Calculated properties

low-density a-InGaZnO4 (ρ = 5.53 g/cm³), Zn atom (neighbours O at 1.84, 1.93 and 1.95 Å; nearest metal In at 3.05 Å; 2.24 Å from the defect) at an O vacancy (charge +2; the missing O was bonded to 2 In, 1 Ga and 1 Zn; nearest metals Zn at 2.2 Å, In at 2.5 Å, In at 2.6 Å, Ga at 3.0 Å and Ga at 3.3 Å)
functional: r2SCAN ΔSCF
remark: not checked against measurements; a learned potential made the glass; includes a lasting rearrangement of the glass; without the cell's charged background, about 0.2 eV higher per unit of positive charge
Zn 2p core-level binding energy shift relative to the Zn average in the defect-free film: 0.98 eV

HfO2 (hafnium oxide) (Pca2_1, #29), vacant Hf site, charge -3, spin 1/2, about C1 symmetry, nucleus: O with 2 Hf at 2.11 to 2.12 Å and 1 O at 2.20 Å, with the most spin
functional: HSE
remark: this charge is never the stable one; the electron may be partly the host's own
¹⁷O Fermi contact term: -46.4 MHz
uniaxial hyperfine constant b of the oxygen-17 nucleus (A∥ = a + 2b): -123 MHz
¹⁷O quadrupole coupling constant: -13.4 MHz
nuclear quadrupole coupling asymmetry η: 0.30
spin density integrated over the atom's Voronoi cell: 0.807 electrons
spin-up minus spin-down s occupation in the atom's PAW sphere: 0.012 electrons

splitting of surface-bound Mo(NH2) into surface-bound Mo(NH) and one hydrogen adatom on the (001) face of beta-Mo2N terminated by molybdenum and nitrogen
functional: rev-vdW-DF2
d(N–H) at the transition state for the bond being cleaved: 1.46 Å
magnitude of the imaginary frequency at the transition state in the rigid-slab approximation: 1320 cm⁻¹
total net Bader charge of the adsorbed species in the TS geometry: -0.37 e
zero-point energy correction to the forward activation energy: -0.21 eV

gas-phase reaction HfH(NMe2)3 → HfH(NMe2)2 + NMe2
functional: ωB97M-V//PBE0-D3(BJ)
remark: not checked against measurements
enthalpy of bond dissociation at 298 K: 413.6 kJ mol⁻¹
Gibbs free energy change of the reaction at 298 K and 1 bar: 355 kJ mol⁻¹
Gibbs free energy change of the reaction at 500 K and 1 bar: 314 kJ mol⁻¹
Gibbs free energy change of the reaction at 700 K and 1 bar: 274 kJ mol⁻¹